ordered SnTe0.125S0.875 (space group Cm)
functional: SOGGA
electron effective mass: 0.28 m₀

Ba2Bi2O5 (space group P2_1/c), at 3 GPa
functional: DFT (r2SCAN)
electron effective mass: 0.55 m₀

IrTeBr (space group C2/m)
functional: rMS-RPBEl
electron effective mass: 0.45 m₀

In2AlP2As (space group P3m1), -1.6% biaxial strain in the (0001) plane
functional: DFT (PBEsol)
electron effective mass: 0.07 m₀

Cu2SiSe3 (space group Cmc2_1)
functional: SCAN
electron effective mass: 0.12 m₀

PbSnMgTe3 (space group C2/m), C2 order with 57% unlike pairs
functional: AK13
electron effective mass: 0.31 m₀

C6H8As2 (space group P2_1/c)
functional: TASK
electron effective mass: 0.44 m₀

SiGeS4 (space group I-4), -3% biaxial strain in the (100) plane
functional: DFT (r2SCAN)
electron effective mass: 0.83 m₀

RbKSrCr2O8 (space group R3m)
functional: DFT (PBEsol)
electron effective mass: 2.70 m₀

Zn3SeTe2 (space group C222)
functional: DFT (r2SCAN)
electron effective mass: 0.09 m₀

HfSn2S5Se (space group Cm)
functional: TASK
electron effective mass: 0.88 m₀

Cd3Mg3S2Se4 (space group P3m1), -3% uniaxial strain along [11-20]
functional: hybrid DFT (HSE06)
electron effective mass: 0.19 m₀

C16H11ClO (space group P1), +2.25% uniaxial strain along [010]
functional: rVV10
remark: doubtful
electron effective mass: 6.77 m₀

Ba3HfGeO7 (space group I4mm)
functional: vdW-DF-cx
electron effective mass: 0.60 m₀

BeO (space group P42/mnm), +3% biaxial strain in the (100) plane
functional: WC
electron effective mass: 0.54 m₀

As3N5 (space group C2/c)
functional: SCAN
electron effective mass: 0.34 m₀

Ca2Ta2O7 (space group Fd-3m), +1.6% uniaxial strain along [111]
functional: DFT (PBEsol)
electron effective mass: 0.70 m₀

NaFeAlH6 (space group P312)
functional: GLLB-SC
electron effective mass: 1.14 m₀

ordered Zr0.75Ti0.25O2 (space group P-43m), at 5 GPa
functional: DFT (PBEsol)
remark: doubtful: two programs disagree under PBEsol
electron effective mass: 1.88 m₀

Ge4SSe3 (space group Pm), -1% uniaxial strain along [010]
functional: DFT-LDA
remark: doubtful: it relaxed to a cell whose proportions differ from the given one's by over 8%
electron effective mass: 0.18 m₀

Ba2MgAs2 (space group Ibam)
functional: DFT (r2SCAN)
electron effective mass: 0.37 m₀

K2SrCdSb2 (space group P-4m2)
functional: DFT-LDA
electron effective mass: 0.08 m₀

K2PdS2 (space group Cmc2_1)
functional: DFT (r2SCAN)
electron effective mass: 0.80 m₀

K2TlPO4 (space group Imm2), +0.75% biaxial strain in the (001) plane
functional: hybrid DFT (HSE06)
electron effective mass: 0.95 m₀

LiZnAs (space group P63mc)
functional: DFT (PBEsol)
electron effective mass: 0.15 m₀

ordered Sn1.5GeSi0.5N4 (space group R3m), +0.5% uniaxial strain along [1-100]
functional: DFT (PBEsol)
electron effective mass: 0.20 m₀

CdTe (space group P4_2/mnm), +3.38% shear strain between [001] and [110]
functional: GLLB-SC
electron effective mass: 0.10 m₀
measured: unstrained CdTe (zincblende, F-43m): electron mass = 0.1 m_e (300 K)

SrIn2SnO6 (space group R-3)
functional: HLE17
electron effective mass: 0.41 m₀

HgSnSeTe (space group P63mc)
functional: r2SCAN+rVV10
remark: doubtful
electron effective mass: 0.30 m₀

ordered Ba0.25Sr0.5Ca0.25S (space group Cmmm), -3% biaxial strain in the (001) plane, other dimensions held
functional: DFT (r2SCAN)
remark: doubtful
electron effective mass: 0.41 m₀

wurtzite CdS (space group P6_3mc), -0.5% uniaxial strain along [1-100]
functional: DFT (r2SCAN)
electron effective mass: 0.16 m₀
measured: unstrained CdS (wurtzite, P63mc): electron mass = 0.205 m_e (single crystal, exciton magneto-absorption)

CrFCl2 (space group Immm), +1% biaxial strain in the (001) plane
functional: SCAN
remark: doubtful
electron effective mass: 1.24 m₀